freestanding GaS monolayer with two adjacent S vacancies in the same S plane / r2SCAN+rVV10 with spin–orbit coupling (remark: such values missed their lab check) / (2+/+) charge transition level above the VBM -0.30 eV / (2+/+) charge transition level below the CBM 3.10 eV / defect level ε(+2/+1) with respect to the vacuum level -6.79 eV / (+/0) charge transition level above the VBM 0.31 eV / (+/0) charge transition level below the CBM 2.49 eV / defect level ε(+1/0) with respect to the vacuum level -6.18 eV
short-circuited MIM structure (insulator: wurtzite GaN(0001), electrodes: RuAl(110)), 8 cation planes thick, CsCl-type RuAl strained to fit the film, abrupt single-domain model / r2SCAN+rVV10 (remark: not checked against measurements) / bulk ⟨Δz⟩ (mean out-of-plane polar cation–anion offset) 0.64 Å
SiO2/4H-SiC (polar faces, model 2), Si atom (bonded to 4 C at 1.78 to 1.94 Å; 1.8 Å from the defect's centre; 1.3 Å into the 4H-SiC from the interface at the C face (000-1) of 4H-SiC) at a C dangling bond (backed by three Si) (charge -1; 0.8 Å into the 4H-SiC from the interface at the C face (000-1) of 4H-SiC) in a stack / DFT-HSE06 (remark: one small model of the interface) / ground-state Si partial charge from intrinsic atomic orbitals 1.05 e
beta-Ga2O3 (C2/m), In on Ga's site next to interstitial Ga, charge +1, on the Ga site with 6 O at 1.94 to 2.07 Å / DFT-r2SCAN / q_Bader(Ga) for one atom 4.0 Å from the defect center 1.89 e / q_Bader(O) for one atom 4.1 Å from the defect center -1.29 e / q_Bader(O) for one atom 4.2 Å from the defect center -1.30 e / q_Bader(Ga) for one atom 4.9 Å from the defect center 1.99 e